Relaxed structures from a DFT study of Co(tmeda)Cl2 adsorbed on Si-terminated CoSi2(111) precovered with 2.7 N(CH3)2 per nm²

They can include metastable forms and reference structures, such as a clean host or a free molecule. Learned potentials proposed many of the starting structures, and made any amorphous part.

A slab (C14Cl2Co49H40N6Si96, net moment 1 μB), relaxed in rev-vdW-DF2 with the first 72 atoms held:
207
Lattice="13.1029 0 0 -6.5515 11.3475 0 0 0 30" pbc="T T F"
Si 4.368 0 6
Si 10.919 0 6
Si 1.092 1.891 6
Si 7.643 1.891 6
Si -2.184 3.783 6
Si 4.368 3.783 6
Si 1.092 5.674 6
Si 7.643 5.674 6
Si -2.184 7.565 6
Si 4.368 7.565 6
Si -5.46 9.456 6
Si 1.092 9.456 6
Co 2.184 0 6.772
Co 8.735 0 6.772
Co -1.092 1.891 6.772
Co 5.46 1.891 6.772
Co 2.184 3.783 6.772
Co 8.735 3.783 6.772
Co -1.092 5.674 6.772
Co 5.459 5.674 6.772
Co -4.368 7.565 6.772
Co 2.184 7.565 6.772
Co -1.092 9.456 6.772
Co 5.459 9.456 6.772
Si 0 0 7.544
Si 6.551 0 7.544
Si 3.276 1.891 7.544
Si 9.827 1.891 7.544
Si 0 3.783 7.544
Si 6.551 3.783 7.544
Si -3.276 5.674 7.544
Si 3.276 5.674 7.544
Si 0 7.565 7.544
Si 6.551 7.565 7.544
Si -3.276 9.456 7.544
Si 3.276 9.456 7.544
Si 2.184 0 9.088
Si 8.735 0 9.088
Si -1.092 1.891 9.088
Si 5.46 1.891 9.088
Si 2.184 3.783 9.088
Si 8.735 3.783 9.088
Si -1.092 5.674 9.088
Si 5.459 5.674 9.088
Si -4.368 7.565 9.088
Si 2.184 7.565 9.088
Si -1.092 9.456 9.088
Si 5.459 9.456 9.088
Co 0 0 9.861
Co 6.551 0 9.861
Co 3.276 1.891 9.861
Co 9.827 1.891 9.861
Co 0 3.783 9.861
Co 6.551 3.783 9.861
Co -3.276 5.674 9.861
Co 3.276 5.674 9.861
Co 0 7.565 9.861
Co 6.551 7.565 9.861
Co -3.276 9.456 9.861
Co 3.276 9.456 9.861
Si 4.368 0 10.633
Si 10.919 0 10.633
Si 1.092 1.891 10.633
Si 7.643 1.891 10.633
Si -2.184 3.783 10.633
Si 4.368 3.783 10.633
Si 1.092 5.674 10.633
Si 7.643 5.674 10.633
Si -2.184 7.565 10.633
Si 4.368 7.565 10.633
Si -5.46 9.456 10.633
Si 1.092 9.456 10.633
Si 6.534 0.004 12.178
Si 13.085 0.005 12.183
Si 3.249 1.881 12.186
Si 9.839 1.907 12.186
Si 0.008 3.767 12.187
Si 6.557 3.76 12.177
Si -3.259 5.652 12.177
Si 3.258 5.685 12.178
Si 0.018 7.591 12.179
Si 6.566 7.579 12.176
Si -3.265 9.436 12.177
Si 3.291 9.491 12.182
Co 4.359 3.782 12.902
Co 1.068 5.685 12.945
Co 7.647 5.663 12.901
Co -2.161 7.534 12.941
Co 4.374 7.579 12.908
Co -5.445 9.477 12.941
Co 1.116 9.495 12.949
Co 10.91 0.036 12.995
Co 1.073 1.866 12.991
Co 7.655 1.867 12.951
Co -2.152 3.782 12.987
Co -2.215 11.341 12.951
Si 5.452 1.886 13.673
Si 2.18 3.783 13.672
Si 8.736 3.778 13.686
Si 5.454 5.674 13.665
Si -4.357 7.553 13.663
Si 2.193 7.583 13.681
Si -1.087 9.454 13.67
Si 5.468 9.467 13.687
Si 8.741 0.013 13.804
Si -1.093 1.9 13.817
Si -1.082 5.668 13.788
Si -4.382 11.339 13.79
Si 4.371 3.782 15.191
Si 1.071 5.702 15.243
Si 7.595 5.674 15.182
Si -2.17 7.503 15.238
Si 4.394 7.567 15.198
Si -5.413 9.419 15.239
Si -2.244 11.311 15.247
Si 10.905 0.012 15.3
Si 1.092 1.831 15.306
Si 7.62 1.87 15.257
Si -2.183 3.817 15.29
Si 1.118 9.492 15.251
Co 8.747 7.53 15.947
Co -1.083 9.436 15.945
Co 5.448 1.857 15.962
Co 2.185 3.789 15.956
Co 8.708 3.804 15.978
Co 5.435 5.664 15.974
Co 2.209 7.57 15.977
Co 5.495 9.469 15.978
Co 8.753 0 16.248
Co -1.103 1.933 16.224
Co -1.102 5.684 16.246
Co -4.385 11.324 16.214
Si 3.311 1.962 16.609
Si 9.781 1.978 16.603
Si 0.089 3.831 16.608
Si 6.513 3.783 16.62
Si 3.272 5.68 16.64
Si 6.548 7.543 16.609
Si 0.065 7.611 16.614
Si 3.353 9.382 16.646
Si -3.216 9.359 16.667
Si -0.101 11.324 16.699
Si 6.529 11.297 16.729
Si 9.679 5.677 16.771
N 7.607 0 18.095
N 12.521 0.955 18.137
N -2.194 5.684 18.117
N -3.791 10.318 18.098
H 4.527 0.132 18.379
H 1.286 1.933 18.39
H 7.563 2.117 18.366
H 10.946 3.579 18.388
H -2.197 7.794 18.385
H 1.062 9.239 18.401
H 7.523 9.194 18.365
H 4.127 11.283 18.411
C 11.435 0.469 19
C 7.66 1.199 18.957
C 0.397 1.662 18.973
H 4.014 4.113 18.99
C -2.061 4.499 18.978
H 7.195 5.219 18.985
C -2.064 6.875 18.97
C -4.815 9.709 18.96
C 1.159 10.169 18.971
C -2.814 10.996 18.966
H 5.065 6.02 19.152
H -0.053 2.577 19.391
H -1.057 6.898 19.423
H 8.618 1.227 19.5
H 10.957 1.319 19.515
H -1.071 4.516 19.465
H 2.138 10.174 19.481
H 3.238 0.425 19.566
H 2.335 4.318 19.576
H 7.625 6.844 19.607
H -4.345 8.976 19.642
H -5.296 10.482 19.579
H 6.847 1.171 19.701
H 0.368 10.207 19.742
H -2.351 10.274 19.664
H 0.709 1.027 19.823
C 3.328 3.899 19.822
H 10.265 4.495 19.764
H -2.815 6.848 19.78
H 5.287 11.129 19.767
C 7.435 5.793 19.892
H 3.267 2.812 19.95
C 5.114 6.371 20.195
H 5.24 7.47 20.159
H 8.314 5.357 20.376
H 2.964 6.346 20.446
N 6.294 5.728 20.838
C 3.874 5.982 20.958
N 3.838 4.496 21.086
Co 5.733 3.851 21.301
Cl 5.05 1.781 21.575
H 6.921 7.504 21.834
Cl 7.762 3.336 21.894
H 1.915 4.533 21.995
H 3.88 6.405 21.973
C 6.675 6.454 22.077
C 2.924 4.126 22.192
H 2.885 3.035 22.27
H 7.544 5.954 22.518
H 5.854 6.433 22.804
H 3.308 4.537 23.135

A slab (C14Cl2Co49H40N6Si96, net moment 1.7 μB), relaxed in rev-vdW-DF2 with the first 72 atoms held:
207
Lattice="13.1029 0 0 -6.5515 11.3475 0 0 0 30" pbc="T T F"
Si 4.368 0 6
Si 10.919 0 6
Si 1.092 1.891 6
Si 7.643 1.891 6
Si -2.184 3.783 6
Si 4.368 3.783 6
Si 1.092 5.674 6
Si 7.643 5.674 6
Si -2.184 7.565 6
Si 4.368 7.565 6
Si -5.46 9.456 6
Si 1.092 9.456 6
Co 2.184 0 6.772
Co 8.735 0 6.772
Co -1.092 1.891 6.772
Co 5.46 1.891 6.772
Co 2.184 3.783 6.772
Co 8.735 3.783 6.772
Co -1.092 5.674 6.772
Co 5.459 5.674 6.772
Co -4.368 7.565 6.772
Co 2.184 7.565 6.772
Co -1.092 9.456 6.772
Co 5.459 9.456 6.772
Si 0 0 7.544
Si 6.551 0 7.544
Si 3.276 1.891 7.544
Si 9.827 1.891 7.544
Si 0 3.783 7.544
Si 6.551 3.783 7.544
Si -3.276 5.674 7.544
Si 3.276 5.674 7.544
Si 0 7.565 7.544
Si 6.551 7.565 7.544
Si -3.276 9.456 7.544
Si 3.276 9.456 7.544
Si 2.184 0 9.088
Si 8.735 0 9.088
Si -1.092 1.891 9.088
Si 5.46 1.891 9.088
Si 2.184 3.783 9.088
Si 8.735 3.783 9.088
Si -1.092 5.674 9.088
Si 5.459 5.674 9.088
Si -4.368 7.565 9.088
Si 2.184 7.565 9.088
Si -1.092 9.456 9.088
Si 5.459 9.456 9.088
Co 0 0 9.861
Co 6.551 0 9.861
Co 3.276 1.891 9.861
Co 9.827 1.891 9.861
Co 0 3.783 9.861
Co 6.551 3.783 9.861
Co -3.276 5.674 9.861
Co 3.276 5.674 9.861
Co 0 7.565 9.861
Co 6.551 7.565 9.861
Co -3.276 9.456 9.861
Co 3.276 9.456 9.861
Si 4.368 0 10.633
Si 10.919 0 10.633
Si 1.092 1.891 10.633
Si 7.643 1.891 10.633
Si -2.184 3.783 10.633
Si 4.368 3.783 10.633
Si 1.092 5.674 10.633
Si 7.643 5.674 10.633
Si -2.184 7.565 10.633
Si 4.368 7.565 10.633
Si -5.46 9.456 10.633
Si 1.092 9.456 10.633
Si 6.581 0.015 12.186
Si 3.267 1.901 12.17
Si 9.821 1.89 12.181
Si -0.031 3.796 12.183
Si 6.592 3.787 12.191
Si 3.277 5.67 12.171
Si 9.82 5.683 12.176
Si 6.58 7.534 12.185
Si -0.014 7.579 12.18
Si -3.282 9.45 12.168
Si 3.276 9.447 12.18
Si 6.539 11.331 12.182
Co 4.373 0.003 12.887
Co 1.075 1.903 12.908
Co 4.378 3.783 12.921
Co 1.089 5.68 12.934
Co 4.384 7.55 12.91
Co 4.339 11.342 12.948
Co 7.68 1.893 13.024
Co 10.877 3.791 12.955
Co 7.686 5.67 13.026
Co -2.218 7.572 12.978
Co 7.655 9.431 12.952
Co 1.102 9.469 12.963
Si 2.184 0.007 13.637
Si 5.463 1.901 13.639
Si 11.995 1.894 13.669
Si 2.183 3.789 13.676
Si -1.1 5.685 13.666
Si 5.475 5.664 13.691
Si 2.19 7.564 13.661
Si 5.461 9.44 13.654
Si -1.093 9.469 13.66
Si 8.734 3.782 13.847
Si 8.727 7.566 13.831
Si 2.183 11.333 13.812
Si 4.373 0.024 15.158
Si 10.904 0.003 15.244
Si 1.085 1.919 15.204
Si 4.361 3.774 15.223
Si 4.391 7.522 15.199
Si -2.188 3.827 15.254
Si 1.085 5.682 15.258
Si -2.203 7.608 15.298
Si 1.099 9.442 15.293
Si -5.426 9.468 15.254
Si 7.711 1.88 15.352
Si 7.703 5.691 15.362
Co 2.197 0.042 15.92
Co 5.476 1.872 15.902
Co -1.096 5.707 15.942
Co 2.212 7.54 15.935
Co -1.099 9.462 15.934
Co 5.477 9.463 15.925
Co 11.991 1.91 15.958
Co 2.191 3.784 15.98
Co 5.489 5.644 15.988
Co 2.199 11.281 16.226
Co 8.751 3.751 16.274
Co 8.702 7.59 16.262
Si 0.013 0.03 16.539
Si 3.29 1.899 16.623
Si 0.014 3.791 16.593
Si 3.333 9.344 16.592
Si -3.233 9.595 16.649
Si -0.085 11.318 16.607
Si 9.896 1.861 16.74
Si 6.478 3.754 16.674
Si -3.196 5.708 16.737
Si 3.264 5.663 16.706
Si 6.45 7.563 16.682
Si 0.021 7.545 16.794
N 9.353 0.804 18.13
N -3.868 8.715 18.092
N 9.449 4.684 18.165
H 7.518 1.815 18.413
H -1.792 3.663 18.368
H -2.046 7.709 18.369
H 7.375 9.724 18.366
H 4.67 11.162 18.372
Co 4.647 5.486 18.473
H 7.634 5.706 18.528
N 0.242 7.577 18.56
H 1.23 9.433 18.596
Cl 5.716 3.508 18.846
H 1.292 1.064 18.91
H -0.366 5.604 18.861
Cl 5.806 7.396 18.915
C 10.355 0.13 18.966
C 8.229 1.208 18.98
C 10.468 4.009 18.979
C -2.852 8.137 18.968
C -4.88 9.349 18.95
H 3.577 0.212 19.1
C 8.406 5.16 19.076
C 0.556 8.829 19.226
H 7.708 0.316 19.367
C -0.204 6.519 19.446
H -0.343 9.445 19.434
H 3.357 10.584 19.438
H 10.02 3.144 19.492
H 2.355 6.912 19.484
H -4.434 10.187 19.505
H 0.893 2.66 19.564
H 7.949 4.31 19.597
H 2.082 4.449 19.596
H -3.301 7.366 19.61
H -2.424 8.915 19.628
C 1.488 1.753 19.745
H 7.857 8.612 19.678
H 10.704 0.813 19.764
H 8.582 1.797 19.848
N 2.907 2.075 19.79
H -2.256 4.699 19.753
H 8.837 5.829 19.843
C 3.721 0.881 19.962
H 4.785 1.159 19.991
H -1.147 6.763 19.974
H 0.539 6.309 20.23
H 1.063 8.641 20.188
H 3.726 7.654 20.337
N 3.698 5.538 20.366
C 2.995 6.839 20.372
C 2.667 4.463 20.528
H 1.138 1.282 20.695
C 3.208 3.055 20.826
H 3.47 0.327 20.897
H 4.297 3.08 20.937
H 2.391 6.942 21.296
H 1.994 4.778 21.352
H 5.293 6.425 21.414
H 5.292 4.652 21.475
C 4.651 5.54 21.497
H 2.804 2.71 21.808
H 4.107 5.577 22.461

A slab (C14Cl2Co49H40N6Si96, net moment 1.8 μB), relaxed in rev-vdW-DF2 with the first 72 atoms held:
207
Lattice="13.1029 0 0 -6.5515 11.3475 0 0 0 30" pbc="T T F"
Si 4.368 0 6
Si 10.919 0 6
Si 1.092 1.891 6
Si 7.643 1.891 6
Si -2.184 3.783 6
Si 4.368 3.783 6
Si 1.092 5.674 6
Si 7.643 5.674 6
Si -2.184 7.565 6
Si 4.368 7.565 6
Si -5.46 9.456 6
Si 1.092 9.456 6
Co 2.184 0 6.772
Co 8.735 0 6.772
Co -1.092 1.891 6.772
Co 5.46 1.891 6.772
Co 2.184 3.783 6.772
Co 8.735 3.783 6.772
Co -1.092 5.674 6.772
Co 5.459 5.674 6.772
Co -4.368 7.565 6.772
Co 2.184 7.565 6.772
Co -1.092 9.456 6.772
Co 5.459 9.456 6.772
Si 0 0 7.544
Si 6.551 0 7.544
Si 3.276 1.891 7.544
Si 9.827 1.891 7.544
Si 0 3.783 7.544
Si 6.551 3.783 7.544
Si -3.276 5.674 7.544
Si 3.276 5.674 7.544
Si 0 7.565 7.544
Si 6.551 7.565 7.544
Si -3.276 9.456 7.544
Si 3.276 9.456 7.544
Si 2.184 0 9.088
Si 8.735 0 9.088
Si -1.092 1.891 9.088
Si 5.46 1.891 9.088
Si 2.184 3.783 9.088
Si 8.735 3.783 9.088
Si -1.092 5.674 9.088
Si 5.459 5.674 9.088
Si -4.368 7.565 9.088
Si 2.184 7.565 9.088
Si -1.092 9.456 9.088
Si 5.459 9.456 9.088
Co 0 0 9.861
Co 6.551 0 9.861
Co 3.276 1.891 9.861
Co 9.827 1.891 9.861
Co 0 3.783 9.861
Co 6.551 3.783 9.861
Co -3.276 5.674 9.861
Co 3.276 5.674 9.861
Co 0 7.565 9.861
Co 6.551 7.565 9.861
Co -3.276 9.456 9.861
Co 3.276 9.456 9.861
Si 4.368 0 10.633
Si 10.919 0 10.633
Si 1.092 1.891 10.633
Si 7.643 1.891 10.633
Si -2.184 3.783 10.633
Si 4.368 3.783 10.633
Si 1.092 5.674 10.633
Si 7.643 5.674 10.633
Si -2.184 7.565 10.633
Si 4.368 7.565 10.633
Si -5.46 9.456 10.633
Si 1.092 9.456 10.633
Si 0.014 0.016 12.187
Si 3.281 1.87 12.186
Si 9.838 1.874 12.179
Si 0.013 3.764 12.179
Si 6.537 3.789 12.172
Si -3.259 5.687 12.172
Si 3.286 5.696 12.178
Si 0.007 7.541 12.175
Si 6.565 7.604 12.174
Si -3.29 9.466 12.183
Si 3.257 9.464 12.171
Si -0.026 11.343 12.184
Co 7.638 1.895 12.909
Co -2.178 3.778 12.914
Co 4.34 3.783 12.942
Co 7.647 5.691 12.908
Co 4.385 7.61 12.942
Co 1.058 9.449 12.94
Co 1.119 1.893 12.981
Co 1.107 5.643 12.952
Co -2.165 7.585 12.951
Co -5.467 9.495 13.008
Co -2.196 11.33 12.996
Co 4.387 11.317 12.963
Si 8.726 0.001 13.642
Si 5.467 5.692 13.619
Si 5.462 1.895 13.684
Si 12.009 1.892 13.683
Si 8.735 3.785 13.667
Si -1.088 5.665 13.691
Si -4.361 7.573 13.652
Si 2.185 7.565 13.65
Si 2.185 0.015 13.813
Si 2.187 3.775 13.789
Si -1.106 9.455 13.79
Si 5.475 9.45 13.81
Si 7.658 1.91 15.205
Si 4.335 3.79 15.239
Si 10.863 3.802 15.21
Si 1.084 5.602 15.25
Si 7.682 5.69 15.207
Si 4.39 7.581 15.242
Si 1.035 9.421 15.23
Si 1.09 1.921 15.284
Si -2.121 7.532 15.255
Si -5.462 9.465 15.319
Si -2.175 11.308 15.307
Si 4.372 11.296 15.27
Co 5.471 5.653 15.872
Co 2.185 7.542 15.919
Co -4.3 7.59 15.917
Co 2.187 11.309 15.909
Co 5.478 1.918 15.983
Co 11.982 1.901 15.97
Co 8.72 3.782 15.978
Co -1.1 5.65 15.993
Co 2.178 0.053 16.218
Co 2.158 3.779 16.241
Co -1.091 9.461 16.212
Co 5.508 9.39 16.272
Si 6.612 0.085 16.583
Si 13.056 0.072 16.599
Si 3.373 1.944 16.62
Si 9.799 1.879 16.626
Si 3.342 5.704 16.564
Si 3.192 9.434 16.634
Si 6.58 3.814 16.718
Si 6.652 7.428 16.685
Si 0.068 7.485 16.661
Si -3.288 9.418 16.71
Si -0.165 3.784 16.778
Si 9.776 5.628 16.752
N 1.073 3.787 18.122
N -0.476 8.497 18.081
N 4.275 9.388 18.093
N -3.845 10.443 18.12
H 11.007 0.14 18.343
H 1.317 9.612 18.332
H 4.597 0.026 18.374
H 1.077 1.686 18.403
Co 8.202 4.3 18.45
H 1.104 5.897 18.371
H 4.178 7.284 18.406
H -2.236 7.356 18.359
H 7.392 9.471 18.404
Cl 9.381 2.114 18.823
Cl 7.056 6.731 18.798
H 4.84 3.601 18.903
C 0.504 9.183 18.931
C 4.376 10.579 18.944
C 1.173 2.607 18.99
C 1.234 4.981 18.962
C -1.494 7.909 18.952
C 4.191 8.218 18.979
C -4.94 9.99 18.985
C -2.861 11.146 18.95
H 6.283 1.71 19.152
H 3.264 0.74 19.332
H 2.248 4.993 19.4
H 2.15 2.611 19.505
H -1.884 5.101 19.519
H -2.002 8.693 19.535
H 0.014 10.007 19.48
H -5.4 10.859 19.489
H 5.263 5.173 19.636
H 3.266 8.27 19.584
H 5.275 10.5 19.581
H 3.489 10.665 19.599
H -1.023 7.208 19.667
H 5.056 8.207 19.658
H 0.93 8.475 19.668
H 0.373 2.624 19.756
C 5.253 4.09 19.798
H 0.494 4.974 19.784
H -4.558 9.299 19.76
H -2.583 10.528 19.825
N 6.628 3.596 20.035
H -3.498 6.959 20.046
C 6.531 2.124 20.141
H 10.883 3.481 20.159
C -2.341 4.551 20.353
N 9.328 4.902 20.431
H 7.479 1.687 20.469
H 4.607 3.844 20.667
H 5.737 1.854 20.867
C 9.261 6.314 20.858
H 8.235 6.607 21.097
H 8.967 3.02 21.286
C 7.13 4.164 21.306
H -1.825 4.815 21.298
H 6.818 5.218 21.34
C 8.642 4.059 21.435
H -3.206 6.469 21.753
H 6.647 3.656 22.166
H 8.947 4.356 22.461
